Computed values

Compound	Case	Functional	Result
Ge(100)-(2×1) with H-Ge-Ge-H surface dimers	reaction Ge-H* + ZrCp(NMe2)3 → Ge-Zr(C5H5)(NMe2)2* + HNMe2 (ligand exchange on a hydrogen-ended surface), cell cross-section 1.28 nm² parallel to the surface	r2SCAN+rVV10	zero-point correction to the activation barrier (from the adsorbed state) -0.04 eV; zero-point correction to the transition-state energy (relative to the separated reactants) -0.02 eV; zero-point correction to the adsorption energy before reaction 0.02 eV; zero-point correction to the reaction energy (from the separated reactants to the separated products) 0.12 eV
(101)-oriented alpha-cristobalite SiO₂ with a silanol number of 4.9 OH/nm2 (all single silanols)	reaction OH* + tBuOH → OtBu* + H2O (surface group's replacement), calculated in a cell of 1.63 square nanometers	r2SCAN+rVV10	zero-point correction to the activation barrier (from the adsorbed state) -0.11 eV; zero-point correction to the transition-state energy (relative to the separated reactants) -0.08 eV; zero-point correction to the adsorption energy before reaction 0.03 eV; zero-point correction to the reaction energy (from the separated reactants to the separated products) -0.10 eV
β-Si₃N₄(0001) with surface group densities of 6.0 nm⁻² for NH₂ and 6.0 nm⁻² for NH	etch step (*N)2Si(OH)2 + HF(g) → (*N)SiF(OH)2 + *NH (HF breaking the Si-N back bond; once the site has reacted with 1 H2O; the site also has a dative bond to *NH2), computational cell spanning 1.50 nm² in the surface plane	r2SCAN+rVV10	zero-point correction to the activation barrier (from the adsorbed state) -0.09 eV; zero-point correction to the transition-state energy (relative to the separated reactants) -0.01 eV; zero-point correction to the adsorption energy before reaction 0.08 eV